DFT results

Q: What does GGA-PBEsol give for substitutional Cr on the Ti site at a prismatic ⟨a⟩ edge dislocation in titanium (Ti) [#194] (b = 1/3⟨11-20⟩, ξ ∥ [0001], gliding on (1-100), periodic images of the defect 9.2 Å apart along the line)?
A: The Cr nearest-neighbour distance at the dislocation core is 2.33 Å, the Löwdin charge on Cr at the dislocation core is 0.03 e, the distance of the lowest-energy site from the dislocation core centre is 1.4 Å and the Voronoi excess volume of its most favourable core site before segregation is -4.4 %.